Computed values

formula	symmetry	system	theory	remark	defect formation energy [eV]
Ti3Ta3C4Si2	P3m1, no. 156	neutral Ta vacancy (site 1 of 3), relative to the pure elements, supercell of 48 atoms	MACE-MPA-0 (machine-learned potential)	-	3.53
Sn2GeSiO8	Cmmm, no. 65	neutral H in an interstitial position, relative to the pure elements, supercell of 24 atoms	PBEsol	doubtful: it includes the strain energy of another functional's geometry	0.60